DFT results

- the reaction CH3CH(CH3)O* → CH3C(CH3)O* + H* on Al-terminated γ-TiAl(110): optB88-vdW//rev-vdW-DF2 (remark: not checked against measurements) reaction energy (each species adsorbed separately) 0.09 eV
- amorphous SiO2 with one OH group to six Si (modelled as Si36O75H6), reaction Si-OH + HCl → Si-Cl + H2O of one molecule with one Si-OH bond, lowest found in a search over such bonds: PBE0-D3(BJ) on r2SCAN+rVV10 geometries (remark: the same calculation in r2SCAN+rVV10 missed its lab check on reaction energies; the glass is a bond-switching model) reaction energy (from the free gas and the empty glass, with the by-product removed to the gas, negative if favourable) 0.06 eV
- Al(Me-amd)Cl* → AlCl* + Me-amd* on the Al/Ir-terminated IrAl(110) surface, Me-amd: N,N'-dimethylacetamidinate: optB88-vdW//rev-vdW-DF2 (remark: this method puts whole depositions too far uphill) reaction energy (each species adsorbed separately) 0.26 eV
- Ru(0001) slab carrying a complete H adlayer in the fcc hollows, reaction SiMe3(NMe2) → C5H14NSi* + H* (by C-H scission; SiMe3(NMe2) = (dimethylamino)trimethylsilane), simulation cell cross-section 1.01 nm²: r2SCAN+rVV10 (remark: not checked against measurements) reaction energy (from the separated reactants to the adsorbed products) 0.39 eV
- breakdown of HCOOH already adsorbed on rhodium (211) into HCO* and OH*: optB88-vdW//rev-vdW-DF2 (remark: not checked against measurements) reaction energy (each species adsorbed separately) -0.45 eV
- methylated amorphous SiO2 (a model of SiOCH), with 2.8 Si-CH3 and 1.4 OH per nm², reaction [C4H12NSi]* + Ru(dmbd)(CO)3 → [C4H12NSi]Ru(dmbd)(CO)2* + CO (Ru(dmbd)(CO)3 = tricarbonyl(2,3-dimethylbutadiene)ruthenium) at a full inhibitor layer of bis(dimethylamino)dimethylsilane (bound by SiMe2(NMe2)2 + H* → SiC4H12N* + C2H7N; 0.7 per nm²), 1.45 nm² cell: HSE06-D3(BJ)//r2SCAN+rVV10 (remark: not checked against measurements; one patch of a glass that a learned potential made; the slab may have a lower form) reaction energy (from the separated reactants to the adsorbed products) 0.62 eV, reaction energy (from the separated reactants to the separated products) 0.88 eV
- Me-amd* + SiCl₂* formation from SiCl₂N(C(CH₃)(NCH₃))(CH₃)* on (111)-oriented, Ni/Si-terminated NiSi, Me-amd: N,N'-dimethylacetamidinate: RPBE//rev-vdW-DF2 (remark: not checked against measurements) reaction energy (each species adsorbed separately) -0.76 eV
- a-Al₂O₃ with a surface OH coverage of 7.2 per nm², reaction benzaldehyde → benzaldehyde* (bound by its C and its O), simulation cell cross-section 1.11 nm²: r2SCAN+rVV10 (remark: not checked against measurements; one patch of a glass that a learned potential made; the product is barely a minimum; the slab has a lower form) reaction energy (from the separated reactants to the adsorbed products) -0.33 eV
- dissociation step *CH₃NC(CH₃)NCH₂ → *CH₃CNCH₃ + *CH₂N on the (111) facet of Al₃Sc terminated by both Al and Sc: r2SCAN+rVV10//rev-vdW-DF2 (remark: not checked against measurements) reaction energy (each species adsorbed separately) -0.13 eV
- hydroxylated monoclinic ZrO2(-111), with 4.5 bridging OH per nm², carrying the product of Mo(CO)6 → Mo(CO)5* + CO, reaction Mo(CO)5* + H2 → Mo(CO)4(H2)* + CO, 1.33 nm² cell: HSE06-D3(BJ)//r2SCAN+rVV10 (remark: not checked against measurements) reaction energy (from the separated reactants to the adsorbed products) 0.78 eV, reaction energy (from the separated reactants to the separated products) 1.01 eV, desorption energy of the gaseous product 0.23 eV
- conversion of adsorbed HCOOH and adsorbed chlorine into adsorbed HCOO and adsorbed HCl on Co(0001): rev-vdW-DF2 (remark: not checked against measurements) reaction energy (each species adsorbed separately) 0.98 eV
- amidine formation on Ir(111) via Me-amd(ad) + HCOOH(ad) → HMe-amd(ad) + HCOO(ad), HMe-amd: N,N'-dimethylacetamidine, Me-amd: N,N'-dimethylacetamidinate: rev-vdW-DF2 (remark: not checked against measurements) reaction energy (each species adsorbed separately) -0.48 eV
- H-covered Si(001)-2×1, reaction H* + H* → H2(g) (recombinative desorption) at facing atoms of two dimer rows (Si-H and Si-H), 2.36 nm² cell: rev-vdW-DF2//r2SCAN+rVV10 (remark: not checked against measurements) reaction energy (to the separated products) 2.30 eV, reaction energy (to the adsorbed products, before desorption) 2.24 eV, desorption energy of the gaseous product 0.06 eV
- conversion of adsorbed H₂O and adsorbed fluorine into adsorbed HF and adsorbed OH on Mo(110): rev-vdW-DF2 (remark: not checked against measurements) reaction energy (each species adsorbed separately) 0.24 eV
- Cu₂O(100) slab with 5.6 bridge-bonded OH per nm² (native Cu oxide model), reaction O-H* + Hf(OiPr)4 → O-Hf(OiPr)3* + iPrOH (Hf(OiPr)4 = tetraisopropoxohafnium), simulation cell cross-section 1.43 nm²: r2SCAN+rVV10 (remark: not checked against measurements) reaction energy (from the separated reactants to the adsorbed products) -1.96 eV, reaction energy (from the separated reactants to the separated products) -1.16 eV, desorption energy of the gaseous product 0.80 eV
- the reaction SiH2F2* → SiH2F* + F* on Si/Ti-terminated C54-TiSi2(131) (axes a < b < c): rev-vdW-DF2 (remark: not checked against measurements) reaction energy (each species adsorbed separately) -0.95 eV